compound  system  functional  ²⁵Mg quadrupolar coupling constant C_Q [MHz]  asymmetry of the EFG tensor  net spin within the atom's Voronoi cell [electrons]
B1 MgO  Pd on the Mg site (PdMg), charge +1, spin 1/2, about D4h symmetry, nucleus: Mg with 6 O at 2.07 to 2.20 Å, 4.24 Å from the atom with the most spin, mean of 4 alike  HSE06  4.58  0.05  0.002